Calculated properties

## weberite-type Na₂Te₂O₇
r²SCAN+rVV10 results
bulk modulus: 116 GPa

## Ca3Al2O6 (P1)
r2SCAN meta-GGA results
bulk modulus: 68 GPa

## B2 Co1 Mn2 (Cmmm)
r2SCAN meta-GGA results
bulk modulus: 219 GPa

## Sn2 Ta1 (Fddd)
GGA-PBEsol results
bulk modulus: 115 GPa

## Ca2BiMnO6 (P21/c)
r2SCAN meta-GGA results
bulk modulus: 152 GPa

## Cd1 Cu15 Ga4 (P4/mmm)
r2SCAN meta-GGA results
bulk modulus: 144 GPa

## Hf6 N5 (C2/m)
r2SCAN meta-GGA results
bulk modulus: 251 GPa

## Cu1 Sb3 Ti2 (P4̄m2)
r2SCAN meta-GGA results
bulk modulus: 101 GPa

## Si1 W1 Zr1 (Pnma)
GGA-PBEsol results
bulk modulus: 203 GPa

## Br6 Ca1 Rb4 (R3̄c)
r2SCAN meta-GGA results
bulk modulus: 14 GPa

## Cu16 Mg7 Sn8 Te32 Ti1 (I4̄2m)
r²SCAN+rVV10 results
bulk modulus: 50 GPa

## Ni1 O6 V2 (C2/m)
r²SCAN+U results
bulk modulus: 64 GPa

## Pt3 Sr3 Zn2 (Cmcm)
r2SCAN meta-GGA results
bulk modulus: 67 GPa

## Si4 Ti3 Zr2 (P2₁/c)
r2SCAN meta-GGA results
bulk modulus: 152 GPa

## Ge1 S4 Zn2 (I4̄2m)
r2SCAN meta-GGA results
bulk modulus: 48 GPa

## Fe2 Si3 (P3̄m1)
GGA-PBEsol results
bulk modulus: 221 GPa